[LAK] orthorhombic Ti₂ZrTaGe₄Si₄ in C222 (remark: doubtful: it includes the strain energy of another functional's geometry): alloy formation enthalpy from the F222 parent compounds TiTaGe₂Si₂ and TiZrGe₂Si₂ = -2.508 meV/atom